Compound	Space group	System	Method	Remark	Bulk modulus K [GPa]	measured
LaNiBi	F-43m	-	DFT (LDA)	-	87	-
BaPbC4N4S4	C2	-	PET-OMAD-S (machine-learned potential)	-	22	-
Ge5HfN8	R-3m	-	DFT-PBEsol	-	214	-
Lu2Cu2S2TeSe	Cm	-	MACE-MPA-0 (machine-learned potential)	-	49	-
Pb3CdSeTe3	Amm2	-	DFT-PBEsol	-	32	-
PdPtGe2	Pmn21	-	DFT-PBEsol	-	155	-
CsCl-type CsI	Pm-3m	at p = 1 GPa	PET-OMAD-S (machine-learned potential)	-	17	CsI (CsCl structure, Pm-3m): bulk modulus 12.47 GPa (Murnaghan fit to 45 kbar, piston displacement compression)
Zr3ScIn2Al2	I4mm	-	hybrid DFT (HSE06)	-	97	-
WRh2	Immm	-	DFT-PBEsol	-	314	-
Mg2GaAl2	P2/m	-	DFT-PBEsol	-	57	-
Be2SbN3	Cmc21	-	DFT-PBEsol	-	171	-
FrYSe2	R-3m	-	HISS	-	39	-
TaRuCu4	F-43m	-	MACE-MPA-0 (machine-learned potential)	-	204	-
IrB2	Pmmn	-	DFT-PBEsol	-	295	-
Sc3Ir2In3	P-62m	-	SevenNet-l3i5 (machine-learned potential)	-	94	-
ZrAgAl	I4mm	-	DFT-PBEsol	-	116	-
ordered ZnIn0.5Ga0.5	P4/mmm	-	DFT-PBEsol	-	60	-
SrCaBiSbO6	R3	-	SevenNet-0 (machine-learned potential)	-	117	-
Ag2ZnGeTe4	I-4	-	PET-OMat-S (machine-learned potential)	-	40	-
LiSeAsS	Pm	-	rev-vdW-DF2	-	34	-
La2PtZnN	P4/mmm	-	PET-OMat-S (machine-learned potential)	-	89	-
Mo3Cu	Immm	-	EAM (force field)	doubtful: it relaxed to a cell whose proportions differ from the given one's by over 8%	184	-
TiSi6C7	R3m	-	PET-OMAD-S (machine-learned potential)	-	202	-
Cd3ZnTeS3	Pmm2	-	Stillinger-Weber (force field)	-	63	-